{"formula": "Sr4Se3S", "sg": "R-3m", "case": "Sr-site Cr (Cr_Sr), Wyckoff position 6c at (0, 0, 0.13), growth conditions giving the defect its lowest formation energy", "xc": "r²SCAN+rVV10 with HSE06 band edges", "midgap formation energy [eV]": 1.48}
{"formula": "rock-salt SrO", "sg": "Fm-3m", "case": "C on O's site, in the growth that favours it most", "xc": "r²SCAN with HSE06 band edges", "remark": "further charges may be stable", "midgap formation energy [eV]": 3.16}
{"formula": "Cd2ZnTe2Se", "sg": "Cmc2_1", "case": "Te-site N (N_Te), growth conditions giving the lowest defect formation energy", "xc": "r²SCAN+rVV10 with HSE06 band edges", "midgap formation energy [eV]": 2.56}
{"formula": "orthorhombic Sb2Se3", "sg": "Pnma", "case": "Sb-site Co (Co_Sb), Wyckoff position 4c at (0.36, 0.25, 0.96), growth conditions giving the defect its lowest formation energy", "xc": "r²SCAN+rVV10 with HSE06 band edges", "midgap formation energy [eV]": 0.97}
{"formula": "GaAlSb2", "sg": "I-42d", "case": "antisite Sb on the Ga sublattice (Sb_Ga), growth conditions giving the lowest defect formation energy", "xc": "r²SCAN+rVV10 with HSE06 band edges", "midgap formation energy [eV]": 1.63}
{"formula": "Zn3Mo2O9", "sg": "P21/m", "case": "Cl on O's site, site 2e at 0.58 0.25 0.16, in the growth that favours it most", "xc": "r²SCAN with HSE06 band edges", "remark": "further charges may be stable", "midgap formation energy [eV]": 1.20}
{"formula": "BaS2", "sg": "C2/c", "case": "Ba vacancy, in the growth that favours it most", "xc": "r²SCAN+rVV10 with HSE06 band edges", "remark": "further charges may be stable", "midgap formation energy [eV]": 1.81}
{"formula": "PdB2O4", "sg": "I-42d", "case": "B-site Al (Al_B), 8d site (1.0, 0.25, 0.12), growth conditions most favorable to the defect", "xc": "r²SCAN with HSE06 band edges", "midgap formation energy [eV]": 1.35}
{"formula": "Cd2GeSiAs4", "sg": "I-4", "case": "Ge on Cd's site, site 2a at 0 0 0, in the growth that favours it most", "xc": "r²SCAN+rVV10 with HSE06 band edges", "midgap formation energy [eV]": 1.22}
{"formula": "SiSe2", "sg": "I-42d", "case": "Se-site F (F_Se), growth conditions giving the lowest defect formation energy", "xc": "r²SCAN+rVV10 with HSE06 band edges", "midgap formation energy [eV]": 1.65}
{"formula": "olivine-type Ca2GeO4", "case": "Ca vacancy (V_Ca), 4a site (0, 0, 0), most favorable growth conditions for the defect", "xc": "r²SCAN with HSE06 band edges", "remark": "further charges may be stable", "midgap formation energy [eV]": 2.22}
{"formula": "Ca2PtSnO6", "sg": "P2_1/c", "case": "antisite Pt on the Ca sublattice (Pt_Ca), growth conditions giving the lowest defect formation energy", "xc": "r²SCAN with HSE06 band edges", "remark": "further charges may be stable", "midgap formation energy [eV]": 2.59}
{"formula": "AlV3O9", "sg": "C2/c", "case": "O interstitial (O_i), growth conditions giving the lowest defect formation energy", "xc": "r²SCAN with HSE06 band edges", "midgap formation energy [eV]": 2.32}
{"formula": "BaAl(BO3)F2", "sg": "P-62c", "case": "O vacancy, in the growth that favours it most", "xc": "r²SCAN with HSE06 band edges", "remark": "further charges may be stable", "midgap formation energy [eV]": 2.01}
{"formula": "LaY3O6", "sg": "C2", "case": "Y-site Zr (Zr_Y), Wyckoff position 4c at (0.03, 0.28, 0.78), growth conditions giving the defect its lowest formation energy", "xc": "r²SCAN with HSE06 band edges", "midgap formation energy [eV]": -1.34}
{"formula": "GaPoBr", "sg": "P2_1/c", "case": "Ga-site Zn (Zn_Ga), growth conditions giving the lowest defect formation energy", "xc": "r²SCAN+rVV10 with HSE06 band edges", "remark": "further charges may be stable", "midgap formation energy [eV]": 0.53}